bixbyite Y₂O₃, vacant O site neighboring a H interstitial defect, charge +1, atom: Y with 5 O at 2.19 to 2.30 Å and 1 H at 2.38 Å, 2.4 Å from the defect | r²SCAN ΔSCF (remark: such values missed their lab check, which had only other elements; the H fills the vacancy) | Y 3d binding energy shift with respect to the corresponding site in the pristine bulk: 0.43 eV | Y 3d core-level binding energy shift relative to the average over Y sites in the perfect crystal: 0.40 eV | initial-state component of the yttrium 3d XPS chemical shift, referenced to the same crystallographic site in the defect-free host: 0.48 eV | screening contribution to the Y 3d binding-energy shift with respect to the corresponding site in the pristine crystal: -0.05 eV